First-principles data

Ta at the Σ5 (210)[001] symmetric tilt grain boundary in fcc Rh, substituting for Rh, 6.19 solute atoms per nm²; r2SCAN; minimum Ta-Rh internuclear distance: 2.60 Å; q_Bader(Ta solute): 1.59 e; Δδn (normal expansion, relative to clean GB): 0.11 Å